Simulation summary

crystal	symmetry	system	method	remark	result
WOCl₄ + SiH₂Cl₂ → W(SiH₂ClO)Cl₅ (addition, gas phase)	-	-	ωB97M-V//ωB97X-D3(BJ)	not checked against measurements	reaction enthalpy ΔH_r (298 K) 11.0 kJ/mol; ΔG of reaction at 100 °C and 1 bar 71.7 kJ/mol; ΔG of reaction at 200 °C and 1 bar 89.1 kJ/mol; ΔG of reaction at 300 °C and 1 bar 106.4 kJ/mol; ΔG of reaction at 400 °C and 1 bar 123.7 kJ/mol
gas-phase reaction RuO4 + SiH3OH → RuO3(OSiH3)(OH)	-	second reactant: a molecular model of a lone silanol, in its smallest model; surface modeled: silica	ωB97X-D3(BJ)	-	net charge on the Ru atom in reactant 1 by Hirshfeld partitioning 1.07 e; second reactant's reacting H–O bond length 0.96 Å; Mayer bond order (MBO) of the reactive H–O bond in the second reactant 0.94
aqueous oxidation of the Si-C bond of Si(OH)3-CH2SiH3 (a cluster model of SiC or SiCO) by peracetic acid	-	3 further explicit waters, etchant at 1 mol/L, multistep oxidation	LC-ωPBE-D3(BJ)/SMD//B3LYP-D4	this method missed its lab check	G_rel of the reactant complex (RC) at 25 °C, with the infinitely separated reactants set to zero 17.5 kJ/mol; ΔG_TS1 referenced to the separate reactants (Si–O bond making and H transfer, T = 25 °C) 101.1 kJ/mol; G(adduct intermediate) − G(separated reactants) at 25 °C 58.1 kJ/mol; Gibbs energy of the second transition state relative to the separated reactants (C-O forms, Si-C breaks, O-O breaks and 3 H transfers, 25 °C) 181.0 kJ/mol; G_rel of the product complex (25 °C, reference: infinitely separated reactants) -298.8 kJ/mol
TiB₂	P6/mmm	W impurity, rich limits set by the pure elements or spontaneous vacancies, ignoring other compounds	PBEsol on r2SCAN geometries	not checked against measurements; may not be converged with the cell's size; this route is in doubt	activation energy for interstitial diffusion at equilibrium under Ti-rich conditions, referenced to the most stable site 12.77 eV; activation energy for interstitial diffusion at equilibrium under B-rich conditions, referenced to the most stable site 16.16 eV
gas-phase dissociative ionization e⁻ + GaMe2(dmae) → GaMe2 + dmae⁺ (rearranged) + 2 e⁻	-	dmae: 2-dimethylaminoethoxo	PBE0-D3(BJ)//ωB97X-D3(BJ)	not checked against measurements	minimum energy thermochemically required for the reaction at 0 K 9.49 eV
a-WO₃ surface (4.1 OH nm⁻²) representing the native oxide of tungsten	-	reaction O-H* + Hf(NMe2)4 → O-Hf(NMe2)3* + HNMe2 (Hf(NMe2)4 = tetrakis(dimethylamido)hafnium) at a full inhibitor layer of trimethoxy(propyl)silane (bound by Si(nPr)(OMe)3 + H* → SiC5H13O2* + CH4O; 2.0 per nm²), 1.46 nm² cell	r2SCAN+rVV10	not checked against measurements; one patch of a glass that a learned potential made	net reaction energy with reactants and products at infinite separation -0.81 eV
H/Ge(111) at a coverage of one H on every top-layer Ge atom	-	etch step (*Ge)GeF3 + HF(g) → *GeH + GeF4(g) (HF breaking the last Ge-Ge back bond; once the site has reacted with 2 HF), 1.25 nm² cell	rev-vdW-DF2//r2SCAN+rVV10	not checked against measurements; may include the relief of strain in an etched pit; other bonds change too	energy of reaction from infinitely separated reactants to surface-bound products prior to desorption 0.95 eV
amorphous 2:2:1 indium-gallium-zinc oxide	-	O atom (bonded to 1 In and 2 Ga; 2.87 Å from the defect) at interstitial H (charge -1; as a hydroxyl; nearest metals Zn at 2.4 Å, In at 2.7 Å, In at 2.8 Å, Ga at 2.9 Å and In at 3.1 Å)	r²SCAN	such values missed their lab check; a learned potential made the glass; metals trap two of the electrons, and in HSE06 such forms are almost never as stable as charge +1; the sign means little, as η is near 1	¹⁷O C_Q 4.96 MHz; quadrupolar asymmetry parameter η_Q 0.98
first transition structure in the reaction where HF cleaves the Si–N bond of Si(NHSiH₃)₃–NH₂ (a molecular model of silicon nitride) in water	-	3 further explicit waters, etchant at 1 mol/L, associative path; at this point: Si-F forms	B3LYP-D4/C-PCM	-	Si-N bond distance (bond to the leaving group) 1.852 Å; magnitude of the imaginary wavenumber 96 1/cm; internuclear distance of the nascent Si–F bond 2.316 Å; angle of the bond being formed to the leaving-group bond 77 °
AlN	-	N_Al center, charge +2, atom: Al with 4 N at 1.85 to 2.05 Å, 3.1 Å from the defect	HSE06 ΔSCF on r2SCAN geometries	such values missed their lab check, which had only other elements	E_B(Al 2p) − E_B(Al 2p, perfect crystal) 1.26 eV
w-AlN:Lu with Lu at 33.3% of cation sites	-	(0001) film at -1% biaxial strain, one quasi-random Al32Lu16N48 cell	r2SCAN+rVV10	not checked against measurements	ε_⊥^S (static, E ⊥ c) 9.18; static relative permittivity ε_r along c at constant strain 11.57
amorphous InGaZnO4 (cooled at 3 K/ps)	-	O atom (bonded to 1 In and 2 Ga; 2.63 Å from the defect) at an O vacancy holding two H (charge 0; as two H on metals; the missing O was bonded to 2 In and 1 Ga; nearest metals Ga at 1.9 Å, In at 2.0 Å, In at 2.5 Å, Zn at 3.1 Å and Ga at 3.4 Å)	HSE06 on r2SCAN geometries	such values missed their lab check; a learned potential made the glass	¹⁷O C_Q 5.56 MHz